DFT results

MgScPt (10-10) in P-62m, #189, 12.3 Å film
functional: r2SCAN meta-GGA
near-Fermi-level density of states (DOS, window half-width ≈ 0.2 eV): 0.729 states/eV per atom

La2Ru2Al in Immm, (100) surface, 6.0 Å film
functional: r2SCAN meta-GGA
remark: doubtful
near-Fermi-level density of states (DOS, window half-width ≈ 0.2 eV): 0.631 states/eV per atom

TiMn₂S₆ in C2/m, #12
functional: rVV10
near-Fermi-level density of states (DOS, window half-width ≈ 0.2 eV): 0.238 states/eV per atom
spin polarization near EF: -19.13 %
Voigt–Reuss–Hill shear modulus: 15.01 GPa
Hill-averaged Young's modulus: 39.60 GPa
largest local magnetic moment (spin contribution): 2.757 μB
Poisson's ratio (Voigt–Reuss–Hill average): 0.319

ScZrTi2P2 in I4mm
functional: DFT-LDA
near-Fermi-level density of states (DOS, window half-width ≈ 0.2 eV): 0.737 states/eV per atom

Ca₂PtAu (010) in P2₁/m, #11, 8.8 Å film
functional: HSE06 hybrid DFT
remark: doubtful
near-Fermi-level density of states (DOS, window half-width ≈ 0.2 eV): 0.353 states/eV per atom

La4ZnAl2 in R-3m, (10-11) surface, 13.4 Å film
functional: r2SCAN meta-GGA
near-Fermi-level density of states (DOS, window half-width ≈ 0.2 eV): 0.953 states/eV per atom

Pt2Sn3 in R-3c, (10-11) surface, 11.1 Å film
functional: DFT (PBEsol)
remark: doubtful
near-Fermi-level density of states (DOS, window half-width ≈ 0.2 eV): 0.548 states/eV per atom

Sc₃Ru₂PdIn₃ in P-62m, #189
functional: MS-PBEl
near-Fermi-level density of states (DOS, window half-width ≈ 0.2 eV): 0.773 states/eV per atom

VAu₃ in P4/nmm, #129
functional: DFT-LDA
near-Fermi-level density of states (DOS, window half-width ≈ 0.2 eV): 0.737 states/eV per atom

MgIr₈ in I4/mmm, #139
functional: HSE06 hybrid DFT
near-Fermi-level density of states (DOS, window half-width ≈ 0.2 eV): 0.652 states/eV per atom

MgAgSn in F-43m
functional: MS-B86bl
near-Fermi-level density of states (DOS, window half-width ≈ 0.2 eV): 0.351 states/eV per atom
average electron speed at the Fermi level: 10.08 10⁵ m/s

Sc5Co2In4 in Pbam, (100) surface, 3.7 Å film
functional: r²SCAN+rVV10
near-Fermi-level density of states (DOS, window half-width ≈ 0.2 eV): 0.777 states/eV per atom
spin polarization near EF: 32.52 %
largest local magnetic moment (spin contribution): 0.874 μB

V₈Au (101) in I4/mmm, #139, 11.6 Å film
functional: DFT (PBEsol)
near-Fermi-level density of states (DOS, window half-width ≈ 0.2 eV): 1.240 states/eV per atom

Zr₃Fe₂Cu, (110)-oriented slab, about 9 Å thick, with Ag for the outermost Cu
functional: r2SCAN meta-GGA
near-Fermi-level density of states (DOS, window half-width ≈ 0.2 eV): 0.753 states/eV per atom

HfTa2Mn3 in P4/mmm, (110) surface, 4.3 Å film
functional: HSE06 hybrid DFT
near-Fermi-level density of states (DOS, window half-width ≈ 0.2 eV): 0.481 states/eV per atom
spin polarization near EF: -28.57 %
largest local magnetic moment (spin contribution): 3.529 μB

Sr₂RuGa₃ (10-10) in P6₃/mmc, #194, 5.0 Å film
functional: HSE06 hybrid DFT
near-Fermi-level density of states (DOS, window half-width ≈ 0.2 eV): 0.532 states/eV per atom

Ba2Sr3Pd in Immm
functional: r2SCAN meta-GGA
near-Fermi-level density of states (DOS, window half-width ≈ 0.2 eV): 0.899 states/eV per atom

Sc₃NiAl₅ in P-62m, #189
functional: optB86b-vdW
near-Fermi-level density of states (DOS, window half-width ≈ 0.2 eV): 0.358 states/eV per atom

IrPtGe₂ in P2₁/m, #11
functional: r²SCAN+SOC
near-Fermi-level density of states (DOS, window half-width ≈ 0.2 eV): 0.154 states/eV per atom

V₂NiSi₂ (001) in C2/m, #12, 15.2 Å film
functional: HSE03
near-Fermi-level density of states (DOS, window half-width ≈ 0.2 eV): 0.474 states/eV per atom

La₂NiGa₆ (111) in Fm-3m, #225, 15.3 Å film
functional: r2SCAN meta-GGA
near-Fermi-level density of states (DOS, window half-width ≈ 0.2 eV): 0.367 states/eV per atom

YCu₃Ga₂ (10-10) in P6₃/mmc, #194, 10.6 Å film
functional: r2SCAN meta-GGA
near-Fermi-level density of states (DOS, window half-width ≈ 0.2 eV): 0.417 states/eV per atom

CoPt₈ (110) in I4/mmm, #139, 11.7 Å film
functional: HSE06 hybrid DFT
near-Fermi-level density of states (DOS, window half-width ≈ 0.2 eV): 0.569 states/eV per atom
spin polarization near EF: -8.96 %
largest local magnetic moment (spin contribution): 2.544 μB

Zr4AuIn3 in P4/mmm, (110) surface, 11.0 Å film
functional: r²SCAN+D3(BJ)
near-Fermi-level density of states (DOS, window half-width ≈ 0.2 eV): 0.874 states/eV per atom